Calculated properties

crystal & space group & method & photon energy at which the absorption coefficient reaches 10 μm⁻¹ [eV] & optical reflectance for 589 nm light [%] & refractive index at 589 nm & extinction coefficient k at 589 nm & refractive index at 193 nm & extinction coefficient k at 193 nm \\
\hline
HfO3 & Cmcm & r²SCAN+D3(BJ) & 6.356 & 11.36 & 2.017 & 0.000 & 2.657 & 0.181 \\